[CCSD(T)//PBE0-D3(BJ)] gas-phase reaction Hf(tBu)(NMe2)3 → HfH(NMe2)3 + Me2C=CH2 (remark: not checked against measurements): one-step activation enthalpy at 298 K = 144.2 kJ/mol
[ωB97M-V//ωB97X-D3(BJ)] reaction of SiH(CH₃)₃ with HCl to form SiCl(CH₃)₃ and H₂ in the gas phase (remark: this method missed its lab check on activation energies): activation enthalpy at 298 K relative to the separated reactants on the singlet surface = 123.5 kJ/mol
[r2SCAN-D4//ωB97X-D3(BJ)] abstraction reaction SiHCl₃ + CF₃ → SiCl₃ + CHF₃ in the gas phase (remark: the same calculation in ωB97M-V missed its lab check on activation energies): activation enthalpy at 298 K relative to the separated reactants on the doublet surface = 5.7 kJ/mol
[CCSD(T)//PBE0-D3(BJ)] gas-phase reaction Ir(Me-amd)(chd) + H2 → IrH(chd) + HMe-amd, Me-amd: N,N'-dimethylacetamidinato, chd: 1,3-cyclohexadiene (remark: not checked against measurements; the saddle lies below the separated products; oxidative addition wasn't searched): one-step activation enthalpy at 298 K relative to the separated reactants = 63.6 kJ/mol
[PBE0-D3(BJ)//ωB97X-D3(BJ)] the gas-phase protolysis Ni(CH2CHCH2)Cp + HCOOH → Ni(CH2CHCH2)(HCOO) + CpH (remark: the same calculation in ωB97M-V missed its lab check on activation energies; part of the path wasn't followed, so the barrier may be higher): activation enthalpy at 298 K relative to the separated reactants on the singlet surface = 47.4 kJ/mol
[PW6B95-D3(BJ)//ωB97X-D3(BJ)] gas-phase protolysis Ir(C2H4)2Cp + N2H4 → Ir(NH2NH)(C2H4)2 + CpH (remark: the same calculation in ωB97M-V missed its lab check on activation energies): activation enthalpy at 298 K relative to the separated reactants on the singlet surface = 143.6 kJ/mol
[ωB97M(2)//PBE0-D3(BJ)] gas-phase reaction Ta(CH3O)5 → Ta(CH3O)3(HCHO) + CH3OH (remark: the same calculation in ωB97M-V missed its lab check on main-group barriers): ΔH‡(298 K), single step = 186.6 kJ/mol
[ωB97M(2)//PBE0-D3(BJ)] the gas-phase reaction ZnMe(NiPr2) → ZnMe(NHiPr) + propene (remark: not checked against measurements): one-step activation enthalpy at 298 K = 260.8 kJ/mol
[RPBE//PBE0-D3(BJ)] gas-phase reaction Zr(N(CH3)2)3Cp → ZrH(N(CH3)2)2Cp + CH3NCH2 (remark: the same calculation in ωB97M-V missed its lab check on main-group barriers): ΔH‡(298 K), single step = 187.6 kJ/mol
[r2SCAN-D4//PBE0-D3(BJ)] gas-phase reaction SiH3(NHMe) → SiH4 + HN=CH2 (remark: not checked against measurements): one-step activation enthalpy at 298 K = 317.2 kJ/mol
[ωB97M(2)//PBE0-D3(BJ)] the gas-phase reaction GaH2(hmds) → GaH + SiMe3(NHSiMe3), hmds: bis(trimethylsilyl)amido (remark: not checked against measurements): one-step activation enthalpy at 298 K = 246.5 kJ/mol
[PBE0-D3(BJ)] gas-phase reaction HfCl3(OtBu) → HfCl3(OH) + Me2C=CH2 (remark: not checked against measurements): one-step activation enthalpy at 298 K = 203.7 kJ/mol, ΔS‡ (298 K, 1 bar), one step = 15 J/(mol K)
[PBE0-D3(BJ)] gas-phase reaction Cu(hfac)2 → Cu(hfac)(CF3) + CF3C(O)CHCO, hfac: hexafluoroacetylacetonate (remark: the same calculation in ωB97M-V missed its lab check on main-group barriers; a bond opens before this saddle, over an unknown barrier): ΔH‡(298 K), single step = 248.8 kJ/mol, entropy of activation at 298 K and 1 bar for a single step = 14 J/(mol K)
[PBE0-D3(BJ)] gas-phase reaction SiH3Cl + H2O → SiH3(OH) + HCl (remark: not checked against measurements; the barrier from the reactants' complex may be much higher): one-step activation enthalpy at 298 K relative to the separated reactants = 76.6 kJ/mol, ΔS‡ (298 K, 1 bar), one step, relative to separated reactants = -138 J/(mol K)
[r2SCAN-D4//PBE0-D3(BJ)] gas-phase reaction Zn(NiPr2)2 → Zn(NHiPr)(NiPr2) + propene (remark: not checked against measurements): one-step activation enthalpy at 298 K = 246.4 kJ/mol
[PBE0-D3(BJ)//ωB97M-V] gas-phase reaction GeH3(nPr) → GeH4 + propene (remark: not checked against measurements): one-step activation enthalpy at 298 K = 320.8 kJ/mol
[r2SCAN-D4//PBE0-D3(BJ)] the gas-phase reaction SiH3(OtBu) → SiH2 + tBuOH (remark: not checked against measurements; the saddle lies below the separated products): one-step activation enthalpy at 298 K = 297.3 kJ/mol
[r2SCAN-D4//PBE0-D3(BJ)] gas-phase reaction PdCp(allyl) + H2O → Pd(allyl)(OH) + CpH (remark: not checked against measurements; the saddle lies below the separated products; the barrier from the reactants' complex may be much higher): one-step activation enthalpy at 298 K relative to the separated reactants = 45.1 kJ/mol
[PBE0-D3(BJ)] gas-phase reaction InMe2(OiPr) + H2O → InMe(OH)(OiPr) + CH4 (remark: not checked against measurements; the barrier from the reactants' complex may be much higher): one-step activation enthalpy at 298 K relative to the separated reactants = 51.5 kJ/mol, ΔS‡ (298 K, 1 bar), one step, relative to separated reactants = -156 J/(mol K)
[ωB97M(2)//PBE0-D3(BJ)] gas-phase reaction SnH3(SiH3) → SnH2 + SiH4 (remark: not checked against measurements): one-step activation enthalpy at 298 K = 146.0 kJ/mol
[ωB97M(2)//PBE0-D3(BJ)] the gas-phase reaction Nb(N(CH3)2)5 → Nb(CH3NCH2)(N(CH3)2)3 + HN(CH3)2 (remark: the same calculation in ωB97M-V missed its lab check on main-group barriers): ΔH‡(298 K), single step = 130.8 kJ/mol
[rev-vdW-DF2//PBE0-D3(BJ)] gas-phase reaction Sc(MeCp)3 → Sc(cyclo[C(CH2)CHCHCHCH])(MeCp) + MeCpH, MeCpH: 1-methylcyclopentadiene (remark: the same calculation in ωB97M-V missed its lab check on main-group barriers; the saddle lies below the separated products; a bond opens before this saddle, over an unknown barrier): ΔH‡(298 K), single step = 136.3 kJ/mol
[ωB97M-V//PBE0-D3(BJ)] gas-phase reaction Si(iPr)(OMe)3 → SiH(OMe)3 + propene (remark: not checked against measurements): one-step activation enthalpy at 298 K = 344.8 kJ/mol, Δ‡G (one step, 298 K, 1 bar) = 351 kJ/mol, Δ‡G (one step, 500 K, 1 bar) = 354 kJ/mol, Δ‡G (one step, 700 K, 1 bar) = 356 kJ/mol
[PW6B95-D3(BJ)//ωB97X-D3(BJ)] the gas-phase oxygen transfer Ni(CO)3 + N2O → NiO(CO)3 + N2 (remark: the same calculation in ωB97M-V missed its lab check on activation energies; a far lower saddle may exist): activation enthalpy ΔH‡ at 298 K for the triplet pathway from isolated reactants = 191.4 kJ/mol
[PBE0-D3(BJ)//ωB97X-D3(BJ)] the gas-phase ligand exchange WOCl4 + Al(C2H5)3 → WO(C2H5)Cl3 + Al(C2H5)2Cl (remark: not checked against measurements): activation enthalpy at 298 K relative to the separated reactants on the singlet surface = -22.9 kJ/mol
[ωB97M(2)//PBE0-D3(BJ)] gas-phase reaction GaMe2(OiPr) + NH3 → GaMe(NH2)(OiPr) + CH4 (remark: not checked against measurements; the barrier from the reactants' complex may be much higher): one-step activation enthalpy at 298 K relative to the separated reactants = 92.2 kJ/mol
[r2SCAN-D4//PBE0-D3(BJ)] the gas-phase reaction Zr(tBu)(OMe)3 → ZrH(OMe)3 + Me2C=CH2 (remark: not checked against measurements): one-step activation enthalpy at 298 K = 125.8 kJ/mol
[ωB97M(2)//PBE0-D3(BJ)] gas-phase reaction ZnHEt → ZnH2 + C2H4 (remark: not checked against measurements): one-step activation enthalpy at 298 K = 186.5 kJ/mol
[PBE0-D3(BJ)//ωB97X-D3(BJ)] gas-phase reaction HfI4 + cyclo[NHSiH2NHSiH2] → Hf(cyclo[NSiH2NHSiH2])I3 + HI, second reactant: a molecular model of a silazane ring of two Si; surface modeled: silicon nitride (remark: not checked against measurements; a structure keeps a stray imaginary mode): activation enthalpy at 298 K relative to the separated reactants on the singlet surface = 30.6 kJ/mol
[r2SCAN+rVV10//PBE0-D3(BJ)] gas-phase reaction SiH3F → SiHF + H2 (remark: the same calculation in ωB97M-V missed its lab check on main-group barriers): ΔH‡(298 K), single step = 256.8 kJ/mol
[r2SCAN-D4//ωB97X-D3(BJ)] exchange reaction WF₆(g) + Al(CH₃)₃(g) → W(CH₃)F₅(g) + Al(CH₃)₂F(g) (remark: not checked against measurements): activation enthalpy at 298 K relative to the separated reactants on the singlet surface = 7.3 kJ/mol
[PW6B95-D3(BJ)//ωB97X-D3(BJ)] the gas-phase protolysis Si(CH3)4 + HCl → SiCl(CH3)3 + CH4 (remark: the same calculation in ωB97M-V missed its lab check on activation energies): activation enthalpy at 298 K relative to the separated reactants on the singlet surface = 143.2 kJ/mol